Computed values

Q: What does LC-ωPBE-D3(BJ)/SMD//B3LYP-D4 give for the F⁻-mediated scission of Si-N in Si(NH2)2-NH of ring Si(NH2)2NH(SiH2NH)3 (cluster model for silicon nitride) in water (3 further explicit waters, etchant at 1 mol/L, associative path) (remark: this method missed its lab check)?
A: The relative Gibbs energy of the pre-reactive complex (25 °C, separated reactants as zero) is 25.5 kJ/mol, the Gibbs free energy of the first transition state (Si-F bond formation) relative to the separated reactants at 25 °C is 76.4 kJ/mol, the Gibbs free energy of the first intermediate (adduct) relative to the separated reactants at 25 °C is 43.4 kJ/mol, the G(TS2) − G(separated reactants) for H transfer at 25 °C is 92.2 kJ/mol, the relative free energy at 25 °C of the adduct formed as the second intermediate, with the sum of the isolated reactants set to zero is 86.7 kJ/mol and the relative Gibbs energy of intermediate 3 (adduct, 25 °C, separated reactants = 0) is 87.0 kJ/mol.

Task: estimate the DLPNO-CCSD(T)/CBS//B3LYP-D4 plus ωB97M-V/SMD solvation result for the aqueous cleavage of the Si-N bond of Si(NH2)2(OH)-NH2 (a cluster model of silicon nitride) by HF with HCl (3 further explicit waters, etchant at 1 mol/L, its parts already together, associative path) (remark: this method missed its lab check).
Answer: relative Gibbs energy of the pre-reactive complex (25 °C, separated reactants as zero) -34.1 kJ/mol, Gibbs free energy of the first transition state (Si-O bond formation) relative to the separated reactants at 25 °C -27.7 kJ/mol, Gibbs free energy of the first intermediate (adduct) relative to the separated reactants at 25 °C -62.1 kJ/mol, TS2 free energy vs. free reactants (2 H transfers, 25 °C) -40.1 kJ/mol, relative free energy at 25 °C of the adduct formed as the second intermediate, with the sum of the isolated reactants set to zero -102.0 kJ/mol and free energy of the third transition state (2 hydrogen transfers) relative to the isolated reactants at 25 °C -77.6 kJ/mol

Q: What does DLPNO-CCSD(T)/CBS//B3LYP-D4 plus ωB97M-V/SMD solvation give for the aqueous cleavage of the Si-C bond of Si(OH)2-CH2 in the ring Si(OH)2CH2(SiH2CH2) (a cluster model of SiC or SiCO) by acid hydrolysis with H3O⁺ (3 further explicit waters, etchant at 1 mol/L, direct path with no adduct) (remark: this method missed its lab check; probably too high, as the hydronium must stay beside the bond)?
A: The relative Gibbs energy of the pre-reactive complex (25 °C, separated reactants as zero) is 36.5 kJ/mol, the TS Gibbs energy relative to the separated reactants at 25 °C (Si-O formation, Si-C rupture, H transfer) is 122.3 kJ/mol and the free energy of the product complex with respect to the isolated reactants at 25 °C is -127.1 kJ/mol.

Q: What does PBE0-D3(BJ)/SMD//B3LYP-D4 give for the Ge(SiH3)3-H cluster modelling SiGe, with its Ge-H bond oxidized by H2O2 + HF in aqueous solution (3 further explicit waters, etchant at 1 mol/L, its parts already together, one-step oxidation) (remark: this method missed its lab check)?
A: The relative Gibbs energy of the pre-reactive complex (25 °C, separated reactants as zero) is 26.5 kJ/mol, the Gibbs energy of the transition state relative to the separated reactants (Ge-O forms, H-O forms, Ge-H breaks, O-O breaks and H transfer, 25 °C) is 114.5 kJ/mol and the free energy of the product complex with respect to the isolated reactants at 25 °C is -334.0 kJ/mol.

Q: What does LC-ωPBE-D3(BJ)/SMD//B3LYP-D4 give for Si–Si bond cleavage in the silicon cluster model SiH3-SiH3 by NH2O⁻ in aqueous solution (3 further explicit waters, etchant at 1 mol/L, associative path) (remark: this method missed its lab check)?
A: The relative Gibbs energy of the pre-reactive complex (25 °C, separated reactants as zero) is 24.1 kJ/mol, the Gibbs free energy of the first intermediate (adduct) relative to the separated reactants at 25 °C is 13.7 kJ/mol, the second-intermediate free energy referenced to the free reactants (bond broken, entering group bonded to the centre, 25 °C) is 60.6 kJ/mol, the Gibbs free energy of TS3 (H transfer) relative to the separated reactants at 25 °C is 55.0 kJ/mol and the free energy of the product complex with respect to the isolated reactants at 25 °C is -66.4 kJ/mol.

Task: estimate the LC-ωPBE-D3(BJ)/SMD//B3LYP-D4 result for neutral aqueous hydrolysis of Ge(SiH3)(OH)2–SiH3 (a cluster mimicking SiGe) at the Ge–Si bond (1 further explicit water, in pure water, direct path with no adduct) (remark: this method missed its lab check).
Answer: relative Gibbs energy of the pre-reactive complex (25 °C, separated reactants as zero) 17.0 kJ/mol, Gibbs energy at 25 °C of the activated complex (forming Ge···O, breaking Ge···Si, transfer of H) minus that of the isolated reactants 178.0 kJ/mol and free energy of the product complex with respect to the isolated reactants at 25 °C -4.7 kJ/mol

Task: estimate the ωB97M-V/C-PCM//B3LYP-D4 result for HF-mediated Si–N bond breaking with H3O⁺ participation in the Si(OH)3-NHSi(NH2)3 cluster model of SiN_x in aqueous media (3 further explicit waters, etchant at 1 mol/L, its parts already together, associative path) (remark: this method missed its lab check).
Answer: relative Gibbs energy of the pre-reactive complex (25 °C, separated reactants as zero) -48.5 kJ/mol, Gibbs free energy of the first transition state (Si-F bond formation) relative to the separated reactants at 25 °C -30.6 kJ/mol, Gibbs free energy of the first intermediate (adduct) relative to the separated reactants at 25 °C -48.0 kJ/mol, G(TS2) − G(separated reactants) for H transfer at 25 °C -14.8 kJ/mol, relative free energy at 25 °C of the adduct formed as the second intermediate, with the sum of the isolated reactants set to zero -74.3 kJ/mol and G(TS3, Si-N breaking) − ΣG(isolated reactants) at 25 °C -64.4 kJ/mol

Q: What does ωB97M-V/C-PCM//B3LYP-D4 give for the aqueous cleavage of the In-N bond of In(OH)2(H2O)-NHIn(OH)2(H2O) (a cluster model of InN) by HCl (3 further explicit waters, etchant at 1 mol/L, its parts already together, a path on which the metal first binds the new group) (remark: this method missed its lab check; includes the metal's uptake of water; the metal may hold too few waters; forms with a further bridge, which can be much lower, were left out)?
A: The relative Gibbs energy of the pre-reactive complex (25 °C, separated reactants as zero) is -117.1 kJ/mol, the Gibbs free energy of the first transition state (In-Cl bond formation) relative to the separated reactants at 25 °C is -99.1 kJ/mol, the free energy at 25 °C of the intermediate with the bond unbroken and a new non-aqua ligand on the metal centre, relative to the isolated reactants is -142.9 kJ/mol, the free-energy change from the separated reactants to the second transition state (In–N bond scission accompanied by hydrogen transfer) at 25 °C is -79.9 kJ/mol and the free energy of the product complex with respect to the isolated reactants at 25 °C is -156.3 kJ/mol.

Q: What does LC-ωPBE-D3(BJ)/SMD//B3LYP-D4 give for aqueous-phase rupture of the Hf–N linkage in HfF3-NHHf(OH)3, a molecular model of surface-oxidised hafnium nitride, by HF together with H3O⁺ (3 further explicit waters, etchant at 1 mol/L, its parts already together, a path on which the metal first binds the new group) (remark: this method missed its lab check; includes the metal's uptake of water; the metal may hold too few waters; forms with a further bridge, which can be much lower, were left out)?
A: The relative Gibbs energy of the pre-reactive complex (25 °C, separated reactants as zero) is -233.8 kJ/mol, the Gibbs free energy of the first transition state (Hf-F bond formation) relative to the separated reactants at 25 °C is -199.2 kJ/mol, the free energy at 25 °C of the intermediate with the bond unbroken and a new non-aqua ligand on the metal centre, relative to the isolated reactants is -266.6 kJ/mol, the Gibbs energy at 25 °C of the second transition state, where the hafnium–nitrogen bond breaks, referenced to infinitely separated reactants is -210.7 kJ/mol and the free energy of the product complex with respect to the isolated reactants at 25 °C is -348.2 kJ/mol.

Q: What does LC-ωPBE-D3(BJ)/SMD//B3LYP-D4 give for silicon–oxygen bond rupture by the combined action of HF and H3PO4 in water for the Si(CH3)(OH)2–OSi(OH)3 cluster representing a low-k organosilicate (3 further explicit waters, etchant at 1 mol/L, its parts already together, associative path) (remark: this method missed its lab check)?
A: The relative Gibbs energy of the pre-reactive complex (25 °C, separated reactants as zero) is 17.7 kJ/mol, the Gibbs energy of activation for TS1 measured from the separated reactants (Si-F formation and H transfer, 25 °C) is 67.5 kJ/mol, the free energy of the adduct intermediate relative to the isolated reactants at 25 °C is 55.1 kJ/mol and the free energy of the product complex with respect to the isolated reactants at 25 °C is 13.8 kJ/mol.

Task: estimate the ωB97M-V/C-PCM//B3LYP-D4 result for the wet-etch step in which aqueous OH⁻ breaks the Si-Ge bond of the SiGe cluster model SiH2(GeH3)-GeH3 (2 further explicit waters, etchant at 1 mol/L, associative path) (remark: this method missed its lab check).
Answer: relative Gibbs energy of the pre-reactive complex (25 °C, separated reactants as zero) 34.9 kJ/mol, Gibbs free energy of the first transition state (Si-O bond formation) relative to the separated reactants at 25 °C 30.2 kJ/mol, Gibbs free energy of the first intermediate (adduct) relative to the separated reactants at 25 °C -5.4 kJ/mol, Gibbs energy at 25 °C of the second transition state, where the silicon–germanium bond breaks, referenced to infinitely separated reactants 18.0 kJ/mol, second-intermediate free energy referenced to the free reactants (bond broken, entering group bonded to the centre, 25 °C) -17.0 kJ/mol and Gibbs free energy of TS3 (H transfer) relative to the separated reactants at 25 °C -4.8 kJ/mol

Task: estimate the DLPNO-CCSD(T)/CBS//B3LYP-D4 plus ωB97M-V/SMD solvation result for the Si–H bond-breaking reaction of Si(SiH3)3–H, a cluster model for Si, with F⁻(aq) (no further explicit waters, etchant at 1 mol/L, associative path) (remark: this method missed its lab check; with so few waters the separated reactants lie too high, so the etchant seems too reactive).
Answer: relative Gibbs energy of the pre-reactive complex (25 °C, separated reactants as zero) 4.4 kJ/mol, free energy of the adduct intermediate relative to the isolated reactants at 25 °C -19.0 kJ/mol and free energy of the product complex with respect to the isolated reactants at 25 °C 73.5 kJ/mol